First-principles data

formula	system	theory	remark	²⁹Si Fermi contact term [MHz]	²⁹Si anisotropic hyperfine parameter b (with A∥ = a + 2b) [MHz]
sinoite (disilicon dinitride oxide)	Cu dopant on a Si site, charge -2, spin 1/2, about C1 symmetry, nucleus: Si with 1 O at 1.64 Å and 3 N at 1.65 to 1.74 Å, 2.93 Å from the atom with the most spin	DD-PBE0 on HSE06 geometries	the isotropic part lacks core polarization	4.53	0.48